Simulation summary

3C-carborundum in F-43m, cubic, H interstitial (H_i), charge state +1, free-carrier scattering neglected, defect concentration 1 × 10²⁰ cm⁻³ by r2SCAN + T-matrix and Boltzmann transport (remark: this method missed its lab check on dopants that give free carriers; the defect's scattering is probably a little low; rough, as an atom is too loosely held to be harmonic; its structure depends on the supercell's size) => average inverse relaxation time for phonon-defect scattering at 2 THz 730 ns⁻¹, average inverse relaxation time for phonon-defect scattering at 3 THz 13 ns⁻¹, average inverse relaxation time for phonon-defect scattering at 4 THz 10 ns⁻¹, average inverse relaxation time for phonon-defect scattering at 6 THz 92 ns⁻¹, average inverse relaxation time for phonon-defect scattering at 8 THz 28 ns⁻¹, average inverse relaxation time for phonon-defect scattering at 12 THz 65 ns⁻¹